First-principles data

Q: What does a fit to the RPA's screening (on r²SCAN's bands) give for Ba2GaNbO6 (Fm-3m)?
A: The screening parameter is 1.46 Å⁻¹.

Q: What does a fit to the RPA's screening (on r²SCAN's bands) give for Mg2PbP2 (P-3m1)?
A: The screening parameter is 1.17 Å⁻¹.

Q: What does a fit to the RPA's screening (on r²SCAN's bands) give for Pb2MgF6 (C2/c)?
A: The screening parameter is 1.33 Å⁻¹.

Q: What does a fit to the RPA's screening (on r²SCAN's bands) give for silver tetraiodobismuthate (AgBiI4) (P2/m)?
A: The screening parameter is 1.17 Å⁻¹.